First-principles data

With r2SCAN meta-GGA, we obtain for amorphous Si₀.₇₉Ca₀.₂₁O₀.₉₇₁N₀.₅₄₆ (remark: a learned potential made the glass) a dielectric constant κ (static) of 7.64. With r²SCAN with HSE06's shift, we obtain for amorphous (Ta₂O₅)₀.₆₈₉(Al₂O₃)₀.₁₉₈(WO₃)₀.₁₁₃ (remark: a learned potential made the glass) a calculated Tauc band gap of 4.53 eV and a refractive index at a wavelength of 633 nm of 2.008. With r²SCAN with HSE06's shift, we obtain for amorphous Ga₃₀Ge₂₇Te₃₅Se₈ (remark: a learned potential made the glass; this method failed a lab check: Tauc gap, between like materials) a calculated Tauc band gap of 0.771 eV. Calculations on amorphous (HfO₂)₀.₈₁₇(Al₂O₃)₀.₁₈₃ with r2SCAN meta-GGA (remark: a learned potential made the glass) yield a dielectric constant κ (static) of 15.8. Calculations on amorphous Al65Zr27Hf8 oxide with r2SCAN meta-GGA (remark: a learned potential made the glass) yield a dielectric constant κ (static) of 14.1. Calculations on amorphous (HfO₂)₀.₆₉₉(Ta₂O₅)₀.₂₂₇(ZrO₂)₀.₀₇₄ with r²SCAN+rVV10 (remark: a learned potential made the glass) yield a mass density ρm of 8.429 g/cm^3, an elastic modulus (E) of 114 GPa, a mean number of nearest neighbours around a cation of 6.13, an average bond length of 2.060 angstrom and a formation energy of -3.42 eV per atom. With r²SCAN with HSE06's shift, we obtain for amorphous (Ta₂O₅)₀.₈₉(Sc₂O₃)₀.₁₁ (remark: a learned potential made the glass) a calculated Tauc band gap of 4.64 eV and a refractive index at a wavelength of 633 nm of 2.111. Calculations on amorphous Si₀.₈₆Ca₀.₁₄O₁.₁₁₁N₀.₄₉₉ with r2SCAN meta-GGA (remark: a learned potential made the glass) yield a dielectric constant κ (static) of 6.83. With r²SCAN with HSE06's shift, we obtain for amorphous (In₂O₃)₀.₃₄₂(SnO₂)₀.₃₈₉(ZnO)₀.₁₆₁(GeO₂)₀.₁₀₇ (remark: a learned potential made the glass) a refractive index at a wavelength of 633 nm of 2.075. With r2SCAN meta-GGA, we obtain for amorphous Ge₄₀Te₆S₅₄ (remark: a learned potential made the glass) a dielectric constant κ (static) of 10.9. With r²SCAN with HSE06's shift, we obtain for amorphous (La₂O₃)₀.₅₂(Nb₂O₅)₀.₃₃(Al₂O₃)₀.₁₅ (remark: a learned potential made the glass) a calculated Tauc band gap of 4.77 eV and a refractive index at a wavelength of 633 nm of 2.054. Calculations on amorphous (ZnO)₀.₈₆₄(Al₂O₃)₀.₀₆₈(In₂O₃)₀.₀₆₈ with r²SCAN with HSE06's shift (remark: a learned potential made the glass) yield a refractive index at a wavelength of 633 nm of 2.006.